## isolated Sb atom on bare Si(100) with tilted surface dimers in p(2×2) order
r2SCAN+rVV10 in VASP results
remark: this method missed its lab check on barriers; the adatom is metastable, as it's lower once it enters or rearranges the surface; may depend on the cell and k-mesh
hopping diffusion barrier E_hop along the lowest-barrier direction: 0.455 eV

## perovskite BaZrO3 with 6 Sn for Zr in 8 formula units, one quasi-random cell, stress-free
LDA results
remark: not checked against measurements
total energy minus the combined energy of 0.25 BaZrO3 and 0.75 BaSnO3, each in the perovskite structure: -61.9 meV per formula unit

## gaseous ZnMe2(NCMe), name: (acetonitrile)dimethylzinc
binary-encounter-Bethe (BEB) theory on G0W0 levels//ωB97X-D3(BJ) results
remark: not checked against measurements
total electron ionization cross section at 10 eV: 0.251 Å²
total electron ionization cross section at 12 eV: 0.802 Å²
total electron ionization cross section at 15 eV: 2.43 Å²
total electron ionization cross section at 20 eV: 5.84 Å²
total electron ionization cross section at 30 eV: 11.0 Å²
total electron ionization cross section at 50 eV: 15.3 Å²

## shorted FeCAP made of (001)-oriented Pca21 ZrO2 and W(110) electrodes, 8 cation planes thick, bcc W strained to fit the film, abrupt single-domain model, polarization counted from cubic fluorite, with 1/2 O removed and 1/2 F added for each outermost cation at its top interface, polarized toward the top interface
r2SCAN+rVV10 results
remark: not checked against measurements
out-of-plane electric field in the film (negative when opposite to the polarization): -0.2 MV/cm

## amorphous mixed oxide of indium, gallium and zinc in the atomic proportions 3:2:1, In atom (bonded to 5 O; 3.73 Å from the defect) at an O vacancy holding one H (charge +1; as H on metal; the missing O was bonded to 1 In and 2 Ga; nearest metals Ga at 1.7 Å, Ga at 2.1 Å, In at 2.5 Å, Ga at 3.0 Å and Zn at 3.6 Å)
LAK on r2SCAN geometries results
remark: such values missed their lab check, which had only other elements; a learned potential made the glass; the sign means little, as η is near 1
¹¹⁵In quadrupolar coupling constant C_Q: -152 MHz

## rutile GeO2, germanium vacancy paired with antimony substituting for germanium, charge -3, atom: Sb with 6 O at 1.86 to 2.05 Å, part of the defect
HSE06 ΔSCF on r2SCAN geometries results
remark: such values missed their lab check, which had only other elements
Sb 3d core-level binding energy shift relative to substitutional Sb on the Ge site in charge state +1: -1.83 eV

## (100)-oriented δ-ZnCl2 surface, reaction ZnI2* → Zn vacancy + ZnI2(g) at a top Zn atom (originally bonded to 4 Cl), 1.82 nm² cell
r2SCAN+rVV10 results
remark: not checked against measurements
energy change on desorption of the etch product: 2.49 eV

## reaction Ni(tmeda)Cl2* → Ni(tmeda)Cl* + Cl* on Al/Ni-terminated NiAl(110) precovered with 21.9 Ni per nm², 1.64 nm² cell, tmeda: tetramethylethylenediamine
optB88-vdW//rev-vdW-DF2 results
remark: the same calculation in rev-vdW-DF2 missed its lab check on clean surfaces' barriers; further bonds break past the saddle
transition-state energy relative to the gas-phase reactant: -2.70 eV
E_TS(covered) − E_TS(clean), both relative to the gas phase: -1.19 eV